Calculated properties

DFT (LDA) predicts that a Cuᵢ[0] center in InGaN₂ [Cc, monoclinic] (32-atom host supercell, chemical potentials taken from the elemental phases) (remark: doubtful: it includes the strain energy of another functional's geometry) has a formation energy of 3.61 eV.

DFT-PBEsol predicts that a neutral F interstitial in Hf2ZrTiO8 [P-42m] (24-atom cell, from the pure elements) has a formation energy of 0.56 eV.

DFT-r2SCAN gives a Ca(Pd)[0] center (site 2 of 2) in CaYPd₆ [P-6m2, hexagonal] (24-atom host supercell, chemical potentials taken from the elemental phases) a formation energy of -0.09 eV.

DFT-HSE06 gives a neutral Ga vacancy (next to 4 P) in Ga8P5Sb3 [R3] (32-atom cell, from the pure elements) (remark: doubtful: it includes the strain energy of another functional's geometry) a formation energy of 3.15 eV.